First-principles data

With HSE, we obtain for a substitutional chromium impurity at the hafnium site in HfZrO4 [P21, #4] (ordered alloy) (remark: this method missed its lab check on levels) a full width at half maximum of the emission band at room temperature for electron capture at charge 0 of 0.78 eV.
Calculations on interstitial H near the interface of amorphous Al2O3 on β-Ga2O3(-201) (0.0 Å into the β-Ga2O3 from interface 2, bonded to 1 O at charge +1, bonded to 1 Ga at charge -1) with r²SCAN (remark: one site in one model; one charge is only metastable; its depth differs with its charge; the same calculation in HSE06 missed its lab check) yield a (+1/-1) defect level above E_V of β-Ga2O3 of 3.10 eV.
Calculations on the reaction O-H* + Ru(acac)3 → O-Ru(acac)2* + Hacac (Ru(acac)3 = tris(acetylacetonato)ruthenium) at a full inhibitor layer of acetic acid (bound by AcOH + OH* → C2H3O2* + H2O; 0.7 per nm²) on model SiOCH: methylated a-SiO2, 2.8 Si-CH3 nm⁻², 1.4 OH nm⁻² (1.45 nm² periodic slab, gas held at 10 Pa) with transition-state theory on HSE06-D3(BJ)//r2SCAN+rVV10 (remark: not checked against measurements; crowded by its periodic images; one patch of a glass that a learned potential made; the slab may have a lower form; with estimated vibrations) yield an Arrhenius activation energy for reaction from the adsorbed state (250 °C) of 2.50 eV and a log10 of the rate constant from the adsorbed state in s⁻¹ at 250 °C of -13.6.
Calculations on the surface reaction MoO2Br2(ads) + SiCl3(ads) → MoO2Br(ads) + SiBrCl3(ads) on Si-terminated Mo3Si(110) with harmonic transition-state theory on r2SCAN+rVV10//rev-vdW-DF2 (remark: the same calculation in rev-vdW-DF2 missed its lab check on barriers) yield a common logarithm of the rate constant of the forward reaction in s⁻¹ per site, at 200 °C and unit coverages of -0.1, a common logarithm of the rate constant of the forward reaction in s⁻¹ per site, at 300 °C and unit coverages of 2.4 and a common logarithm of the rate constant of the forward reaction in s⁻¹ per site, at 400 °C and unit coverages of 4.1.
Calculations on a surface Ni atom (bonded to 4 Si, and to Cl of the adsorbate; 0.2 Å above the adsorbate-free surface's top heavy atom; one of 2 alike) beside intact adsorbed SiCl4 on clean NiSi(010) surface (indexed in Pnma with b as the shortest axis) (adsorbed at an areal density of 0.89/nm²) with RPBE ΔSCF on r2SCAN+rVV10 geometries (remark: its lab check passed, but had no case like this; the thin slab distorts; the surface is metastable, as it has a lower form; at best metastable, as a reacted form is lower) yield a XPS chemical shift of Ni 2p3/2 from the substrate component of -0.85 eV.
With rev-vdW-DF2, we obtain for Ni adatom on a freestanding 2H-WS2 monolayer (remark: not checked against measurements) a binding energy of the free neutral atom to the sheet (positive if bound) of 3.17 eV.
With RPBE on rescaled r2SCAN geometries, we obtain for the B–vacancy complex in Cu [Fm-3m, #225] (B coordinated by 12 Cu, vacancy formation energy included, relative to α-rhombohedral boron) (remark: not checked against measurements) a solution energy E_sol excluding zero-point energy of 1.99 eV.
Calculations on Ni(111) bearing an EtCp adlayer (lateral cell area: 0.85 nm²) with rev-vdW-DF2 (remark: not checked against measurements; a forced packing, past saturation) yield an average formation energy per adsorbate at a coverage of 4.7 nm⁻², relative to gas-phase CH4 and H2 of 6.71 eV.
With HSE06-D3(BJ)//r2SCAN+rVV10 with a ωB97M-V cluster correction, we obtain for the reaction Cl* + H* → HCl(g) (recombinative desorption) at the two atoms of one dimer (Si-Cl and Si-H) on otherwise Cl-covered Si(001)-2×1 (2.36 nm² cell) (remark: not checked against measurements) an E_rxn to fully separated products of 3.08 eV, a surface reaction energy excluding product desorption of 2.46 eV and an energy of desorption of the gaseous product of 0.63 eV.
Calculations on H_i near the Al2O3/4H-SiC(0001) interface (5.2 Å into the 4H-SiC from interface 1, the Si face, (0001), of 4H-SiC against Al2O3, bonded to 1 C + 1 Si at charge +1, bonded to 4 Si at charge -1) with HSE (remark: one site in one model) yield a net magnetic moment (spin only) in charge state 0 of 1 μ_B, an IAO charge of the H atom, charge state 0 of -0.01 e and a maximum on-site spin moment from Hirshfeld partitioning, on H, charge state 0 of 0.23 μ_B.
Calculations on HfB12 [Fm-3m, #225] (r2SCAN-relaxed structure) with r2SCAN + SOC + Boltzmann transport with a constant relaxation time (remark: the same calculation in r2SCAN missed its lab check on Hall coefficients for a constant mean free path) yield an ordinary R_H at 295 K (low-field limit, negative if electron-like) of -2.43 ×10⁻¹⁰ m³/C.
With HSE, we obtain for interstitial O in amorphous In-Ga-Zn oxide (In:Ga:Zn = 1:3:2) (at a site where it rests at charge 0 as a peroxide ion, with O bonded to Zn at 2.06 Å, In at 2.16 Å, Zn at 2.17 Å, and O bonded to Zn at 1.94 Å, Zn at 1.99 Å, Fermi level at the conduction band minimum, against ½O2) (remark: a learned potential made the glass; not checked against measurements, and a related check on crystals missed; a single hole may be bound too weakly; one site in one model) an E_f (q = -1) of 0.19 eV.
With PBE0-D3(BJ)/SMD//B3LYP-D4 with 12 explicit outer waters, we obtain for the aqueous half-reaction [TiCl2(H2O)4]²⁺ + e⁻ ⇌ [TiCl2(H2O)4]⁺ (remark: the method's mean absolute error on like measurements is 0.19 V) a standard electrode potential vs SHE of 0.84 V.
With r2SCAN ΔSCF on r2SCAN+rVV10 geometries, we obtain for a Cl atom (bonded to In; accepting an H bond from O; one of 2 alike) of intact adsorbed InCl3 on amorphous InGaZnO4 bearing 6.9 OH groups per square nanometer (adsorbed at an areal density of 0.86/nm²) (remark: not checked against measurements; one small patch, and a learned potential made the glass; the surface is metastable, as it has a lower form; partly dissociated, with a bond stretched by over 18%; a bond of the surface opens) a Cl 2p3/2 core-electron binding energy shift (ΔCEBE) relative to Cl bound to In in an isolated InCl3 molecule of -2.31 eV, an initial-state component of the Cl 2p3/2 binding energy shift with respect to Cl bound to In in gaseous InCl3 of -1.26 eV and a final-state term of ΔBE(Cl 2p3/2) vs. gas-phase InCl3 (reference Cl bonded to In) of -1.05 eV.
Calculations on tantalum cluster (n = 2) on a bare monoclinic-phase HfO2(-111) substrate (lowest in energy among the heaped or upright isomers) with r2SCAN+rVV10 (remark: the heaped form may be barely stable, or a saddle) yield a minimum Ta-Ta interatomic distance in the cluster of 2.34 Å, a nearest-neighbor distance to a surface O atom of 2.19 Å, a net Bader charge of the cluster of 0.55 e, a net spin magnetization of the cluster by Hirshfeld partitioning of 0.6 μ_B and an E_adh (vs. isolated cluster at its as-adsorbed geometry, positive if bound) of 2.98 eV.
Calculations on gaseous CoCl2(AsH3) with ωB97M-V//PBE0-D3(BJ) yield a quartet-to-broken-symmetry-doublet energy difference of 70.6 kJ/mol.
Calculations on the first transition state in the aqueous cleavage of the Si-C bond of Si(OH)3-CH2SiH3 (a cluster model of SiC or SiCO) by HF (no further explicit waters, etchant at 1 mol/L, associative path; at this point: Si-F forms and H transfer) with ωB97M-V/SMD//B3LYP-D4 yield a Wiberg bond index of the Si–C bond to the leaving group of 0.81, an IAO atomic charge at the Si centre of 1.84 e, an IAO charge on the leaving C of -1.12 e and a WBI(Si–F, forming) of 0.20.
With r2SCAN with HSE06 band edges, we obtain for a substitutional arsenic impurity at the tantalum site in orthorhombic Ta3N5 (occupying 8f with 6 N neighbours at an average 2.09 Å) (remark: a lower state may be missing; a charge may not be stable; a further charge may be stable) a highest thermodynamically stable charge state of 4 e.
With B2GP-PLYP-D3(BJ)//ωB97X-D3(BJ), we obtain for dissociative electron capture by gaseous ReO2Cl to give ReOCl⁻ and atomic oxygen (remark: not checked against measurements) a thermodynamic threshold (T = 0 K) of 4.88 eV.
With r²SCAN, we obtain for an O atom (of a hydroxyl; neighbours In at 2.17 Å (which has 6 O), In at 2.35 Å (6 O); H at 0.995 Å; 0.99 Å from the defect) at interstitial H (charge +1; as a hydroxyl; nearest metals In at 2.4 Å, In at 2.4 Å, In at 2.8 Å, In at 2.9 Å and In at 3.3 Å) in am-In2O3 (remark: not checked against measurements; a learned potential made the glass; without the cell's charged background, about 0.2 eV higher per unit of positive charge; with the core hole its sign may differ) a ΔE_B(O 1s, initial state) with respect to the pristine-film O average of 0.40 eV and an O 1s binding energy shift in the initial-state approximation, relative to the same atom without the defect of 0.64 eV.
Calculations on bis(ethylbenzene)molybdenum adsorbed on a full inhibitor layer of 3-hexyne (bound by hexyne → C6H9* + ½ H2; 3.4 per nm²), less one molecule per cell, on bare tungsten(110) (slab cell with a surface area of 1.48 nm²) with transition-state theory on r2SCAN+rVV10 (remark: not checked against measurements; a structure isn't fully relaxed; with estimated vibrations) yield a molecular desorption activation energy from the local Arrhenius slope at 250 °C of 0.95 eV, a log10 of the pre-exponential factor for molecular desorption in s⁻¹ at 250 °C of 18.4, a decadic logarithm of the molecular desorption rate constant in s⁻¹ at 150 °C of 7.1, a decadic logarithm of the molecular desorption rate constant in s⁻¹ at 250 °C of 9.3 and a decadic logarithm of the molecular desorption rate constant in s⁻¹ at 350 °C of 10.8.
Calculations on an isolated B⁰–W⁰ atom pair (spin-polarized (unrestricted), lowest state found) with scalar-relativistic r2SCAN yield a net number of unpaired spins at a separation of 0.45 Å of 1, a net number of unpaired spins at a separation of 0.5 Å of 1, a net number of unpaired spins at a separation of 0.6 Å of 1, a net number of unpaired spins at a separation of 0.7 Å of 1, a net number of unpaired spins at a separation of 0.8 Å of 3 and a net number of unpaired spins at a separation of 0.9 Å of 3.
With PBEsol on HSE06 geometries, we obtain for the complex formed by a gallium vacancy and a substitutional germanium impurity at the gallium site in wurtzite GaN (charge 0, spin 1, about C1 symmetry, nucleus: N with 3 Ga at 1.92 to 1.93 Å, 3.6 Å from the atom with the most spin) an isotropic part of the nitrogen-14 hyperfine tensor of 12.3 MHz, a nitrogen-14 anisotropic hyperfine parameter (A∥ − a)/2 of 14.5 MHz, a ¹⁴N nuclear quadrupole coupling constant of 2.36 MHz and an atomic spin population (Voronoi partitioning) of 0.642 electrons.
With transition-state theory on PBE0-D3(BJ), we obtain for the gas-phase reaction Co(dmap)2 + H2O → Co(OH)(dmap) + Hdmap (dmap: 1-dimethylamino-2-propoxo) (remark: not checked against measurements; the saddle lies below the separated products; the products need a change of spin; the barrier from the reactants' complex may be much higher) a log10 of the rate per molecule in s⁻¹ at a co-reactant partial pressure of 100 Pa and 200 °C of 0.7, a log10 of the rate per molecule in s⁻¹ at a co-reactant partial pressure of 100 Pa and 300 °C of 0.9 and a log10 of the rate per molecule in s⁻¹ at a co-reactant partial pressure of 100 Pa and 400 °C of 1.2.